At the r2SCAN level, Mg2Pt2Si3 (C2/m) (on the lattice of Mg2Ni2Si3) shows an average nearest-neighbor distance ⟨d<sub>NN</sub>⟩ of 2.421 angstrom and an average Pt-site bond length (10 nearest neighbors) of 2.562 angstrom.

At the PBEsol level, Co2AuSn (P4/mmm) (+2% biaxial strain in the (100) plane, other dimensions held) shows an average nearest-neighbor distance ⟨d<sub>NN</sub>⟩ of 2.685 angstrom, a shortest bond length from Au to its first coordination sphere of 2.685 angstrom and a longest center-to-vertex distance in the Au coordination polyhedron of 2.852 angstrom.